At the r2SCAN level, In6Ag12Mg (R-3, rhombohedral) shows a ρλ along the worst axis of 17.4 ×10⁻¹⁶ Ω m².

According to r2SCAN, TiAl2Sr3O9 (P-3m1, trigonal) has a ρλ along the worst axis of 36.8 ×10⁻¹⁶ Ω m² and a transport spin polarization of -98 %.

At the r2SCAN level, AgPd2Sr2 (C2/c, monoclinic) shows a ρλ along the worst axis of 36.3 ×10⁻¹⁶ Ω m².

According to r2SCAN, BaAuIn2Sn (I4mm) has a ρλ along the worst axis of 37.5 ×10⁻¹⁶ Ω m².